First-principles data

When an O atom (bonded to 1 Ga and 2 Zn; to 2 Ga and 2 Zn without the defect; 2.00 Å from the defect) at an O vacancy holding one H (charge +1; as H on metal; the missing O was bonded to 1 In, 1 Ga and 2 Zn; nearest metals Ga at 2.0 Å, Zn at 2.2 Å, Zn at 2.4 Å, In at 3.0 Å and Ga at 3.1 Å) in amorphous InGaZnO4 is calculated with r²SCAN (remark: such values missed their lab check; a learned potential made the glass), the nuclear quadrupole coupling constant C_Q of ¹⁷O is 5.24 MHz and the ηQ is 0.89.
We ran transition-state theory on RPBE//r²SCAN+rVV10 on the etch step (*O)3Si(OH) + HCl(g) → (*O)3SiCl + H2O(g) (HCl replacing OH) on amorphous SiO2 with 1.4 × 10¹⁴ free OH groups/cm² (Si site with initial Si-O bond lengths of 1.62, 1.63, 1.65 and 1.66 Å, cleavage of the 1.62 Å bond, 1.45 nm² surface cell) (remark: r2SCAN+rVV10 missed its lab check on barriers; one patch of a glass that a learned potential made; one site of one small amorphous model; the surface is metastable, as it has a lower form) and found that its log10 of the rate of passage through the TS in s⁻¹ per free site from the gas-phase reactant at 1 Torr and 25 °C is -16.8, its log10 of the rate of passage through the TS in s⁻¹ per free site from the gas-phase reactant at 1 Torr and 250 °C is -8.6 and its log10 of the rate of passage through the TS in s⁻¹ per free site from the gas-phase reactant at 1 Torr and 600 °C is -4.1.
We ran HSE06-D3(BJ)//r²SCAN+rVV10 on the reaction Hf* + 4 Htfac(g) → Hf vacancy holding 4 H + Hf(tfac)4(g) (tfac = trifluoroacetylacetonate) at a top Hf atom (originally bonded to 5 O) on clean surface of amorphous HfO2 (1.19 nm² supercell) (remark: r2SCAN+rVV10 missed its lab check on which materials etch; one patch of a glass that a learned potential made) and found that its overall reaction energy, normalised to the number of atoms removed is -3.82 eV.
When the reaction AlCl3(g) → AlCl2* + Cl* (dissociative adsorption) at the two atoms of one dimer (bare Si and bare Si) on (2×1)-reconstructed Si(001) slab with the remaining surface sites capped by H atoms (cell area 2.36 nm²) is calculated with r²SCAN+rVV10 (remark: this method missed its lab check on barriers; the saddle may be that of another motion), the E_act (adsorbed reactants → TS) is 0.19 eV, the transition state energy ETS referenced to the non-interacting reactants is -2.12 eV and the reverse barrier is 0.01 eV.
When atomic O adsorbed on Ru(0001) precovered with 11.8 O per nm² (1.02 nm² cell) is calculated with rev-vdW-DF2, the net Bader charge of the adsorbate is -0.74 e, the work-function difference between the surface with and without the adsorbate is 0.13 eV and the highest-frequency harmonic mode of the adsorbate is 590 1/cm.
When the reaction N-H* + Ru(EtCp)2 → N-Ru(EtCp)* + EtCpH (Ru(EtCp)2 = bis(ethylcyclopentadienyl)ruthenium) at a full inhibitor layer of trichloro(propyl)silane (bound by Si(nPr)Cl3 + H* → SiC3H7Cl2* + HCl; 2.6 per nm²) on amorphous Si3N4 film surface with NH2 and NH site densities of 4.3 and 4.3 nm⁻², respectively (surface cell area 1.16 nm²) is calculated with HSE06-D3(BJ)//r²SCAN+rVV10 (remark: not checked against measurements; a higher saddle may lie on the way; its edge-sharing tetrahedra may be unusually reactive; one patch of a glass that a learned potential made; the slab has a lower form), the ΔETS (vs. separated reactants) is 3.66 eV, the surface reaction barrier starting from the adsorbed state is 4.56 eV and the ΔETS, inhibited minus uninhibited surface, each at its best site is 1.98 eV.
We ran PBEsol on wurtzite AlN with Mg on 8.33% of the cation sites and Ge on 8.33% of the cation sites (stress-free, one quasi-random Al40Mg4Ge4N48 cell) (remark: the same calculation in r2SCAN+rVV10 missed its lab check) and found that its high-frequency dielectric constant perpendicular to the c axis is 4.69 and its ε∞,∥ is 4.93.